{"compound": "Cr1 Ga3 Te5", "space_group": "P3m1, trigonal", "method": "r²SCAN+rVV10", "cell volume per atom [Å³/atom]": 29.5}
{"compound": "L10 NiPd", "method": "PBE", "ρ [g/cc]": 10.34, "formation energy ΔE_cp relative to the most competing phases [meV atom⁻¹]": 31, "crystal binding energy relative to isolated atoms [eV/atom]": 4.20, "DOS at the Fermi level [per eV per atom]": 1.73}
{"compound": "As1 Nb1 Te1", "space_group": "Immm, orthorhombic", "method": "r²SCAN+rVV10", "E_form [eV/atom]": -0.54}
{"compound": "Li1 Lu1 P2 Zn1", "space_group": "P3m1, trigonal", "method": "r²SCAN", "net magnetic moment μ [μB/atom]": 0.00}